First-principles data

Gd2S3 (Pnma)
functional: DFT-PBE
maximum local magnetic moment: 6.91 Bohr magnetons
ferromagnetic stabilization energy relative to the lowest competing magnetic order: -5 meV per magnetic atom

La$_2$CdSe$_4$ (I$\bar{4}$2d)
functional: DFT-r2SCAN
E$_f$: -1.8 eV atom⁻¹

Mg$_2$Ni$_3$GaO$_8$ (R3m), double counting: following, kelvin: 600
functional: PBEsol+DMFT at 600 K, paramagnetic
E$_g$ (DMFT, paramagnetic): 0.0 eV
DMFT mass enhancement: 4.0
DMFT Sommerfeld coefficient per mole of formula units: 82.7 mJ/(mol K²)
maximum persistent local magnetic moment along one axis in the paramagnetic state (DMFT): 1.0 Bohr magnetons
max. local √⟨m_z²⟩ (DMFT): 1.37 Bohr magnetons

Ti$_2$Cr$_3$Si (P6$_3$/mmc)
functional: DFT-r2SCAN
bulk modulus: 200 GPa